DFT results

With r2SCAN meta-GGA, we obtain for CuGa2 (Fm-3m) a minimum Cu–Ga interatomic distance of 2.49 Å.
With r2SCAN+rVV10, we obtain for SnTeSe (Pnma) a reflectance dip wavelength of 510 nm and a reflectivity at the bottom of the spectral dip of 41 %.
Calculations on ordered Ge0.4375Si0.5625 (P1) with r2SCAN meta-GGA yield a conduction-band density-of-states effective mass of 0.69 m₀, an electron effective density of states (Nc) at room temperature of 1.4e+19 cm⁻³, an energy distance from the lowest conduction band to the next of 0.02 eV, a mh* of 0.29 m₀, a valence band DOS mass of 0.68 m₀ and a valence-band effective DOS at room temperature of 1.4e+19 cm⁻³.
With r2SCAN meta-GGA, we obtain for Li3Ca2TaSe6 (C2/m) a me* (5° from [10−1]) of 0.82 m₀, an electron effective mass along b of 1.1 m₀ and a me* (7° from [101]) of 1.1 m₀.
Calculations on RuRh7Pt4 (P-3m1) with r2SCAN meta-GGA yield a Bader partial charge averaged over Ru sites of 0.17 e, a Bader partial charge averaged over Rh sites of 0.07 e and a Bader partial charge averaged over Pt sites of -0.16 e.
Calculations on PtSnS4 (C2/m) with r2SCAN+rVV10 yield an E_hull of 3 meV per atom, a cohesive energy per atom of 4.15 eV per atom, a theoretical density of 5.84 g/cm3 and a DFT+SOC formation energy of -0.502 eV per atom.
With r2SCAN meta-GGA, we obtain for Ti3AuH3 (Pm-3n) an incompressibility of 151 GPa.
With r2SCAN meta-GGA, we obtain for NaMo3Se3 (P6_3/m) a computed bandgap energy of 0.0 eV.